The reaction Mo(CO)2(NO)* + H2 → Mo(CO)(NO)(H2)* + CO on TiN(111), with a full layer of O in the places of the next N, and H on one O in three, carrying the product of O-H* + Mo(MeCp)(CO)2(NO) → O-Mo(CO)2(NO)* + MeCpH (0.93 nm² cell, gas at 10 Pa) was studied in transition-state theory on optB88-vdW//r2SCAN+rVV10 (remark: not checked against measurements), where its Arrhenius activation energy for desorption of the gaseous product at 250 °C equals 0.18 eV and its log10 of the desorption rate constant of the gaseous product in s⁻¹ at 250 °C equals 12.1.
The reaction Hf(NMe2)4 → C8H23HfN4* + H* (by C-H scission; Hf(NMe2)4 = tetrakis(dimethylamido)hafnium) at a full inhibitor layer of diethyl disulfide (bound by Et2S2 → 2 C2H5S*; 2.5 per nm²), less one molecule per cell, on clean Ru(0001) surface (1.57 nm² surface unit cell) was studied in r2SCAN+rVV10 (remark: an unconfirmed saddle), where its transition-state Bader charge of the reacting C atom equals 0.26 e and its transition-state Bader charge of the reacting H atom equals -0.10 e.
Within rev-vdW-DF2//r2SCAN+rVV10, the reaction [C6H6N]* + Ru(acac)2(CO)2 → acac* + [C6H6N]Ru(acac)(CO)2 (Ru(acac)2(CO)2 = bis(acetylacetonato)dicarbonylruthenium) at a full inhibitor layer of aniline (bound by aniline → C6H6N* + ½ H2; 5.4 per nm²) on bare Cu(111) (1.48 nm² cell) (remark: not checked against measurements; a surface atom is drawn up, over an unknown barrier; from a constrained structure, not a true saddle) is found to have a ΔETS (vs. separated reactants) of 2.60 eV and an activation barrier relative to the adsorbed state of 3.06 eV.
Within r2SCAN+rVV10, the reaction Hf(NEtMe)4 → HfC12H32N4(H)* (in which the surface's O-H bond parts, with what it took from the surface in brackets; Hf(NEtMe)4 = tetrakis(ethylmethylamido)hafnium) on amorphous HfO2 film surface with an areal OH density of 6.7/nm² (1.19 nm² surface unit cell) (remark: one patch of a glass that a learned potential made) is found to have a transition-state Bader charge of the reacting O atom of -1.34 e, a transition-state Bader charge of the reacting H atom of 0.57 e, a transition-state Bader charge of the reacting Hf atom of 2.45 e and a transition-state Bader charge of the reacting N atom of -1.23 e.